Calculated properties

1. MoFeGa (I4mm): PET-OMat-S (machine-learned potential) shear modulus (VRH average) 90.71 GPa, polycrystalline Young's modulus (Hill) 233.4 GPa, elastic constant C11 287.7 GPa, elastic constant C12 116.3 GPa, elastic constant C13 146.9 GPa, elastic constant C33 245.0 GPa
2. ordered Sn0.25Ge0.75Se (#6): LDA hole conductivity effective mass (directional harmonic mean) 0.388 mₑ